DFT results

According to r2SCAN meta-GGA, NiPdPtGa in Pmmm has a shear elastic modulus of 77.6 GPa, a modulus of elasticity of 206 GPa, a Poisson ratio of 0.33, a ρ_calc of 13.1 g/cm^3, an incompressibility K of 201 GPa and a Ranganathan–Ostoja-Starzewski anisotropy index of 0.61.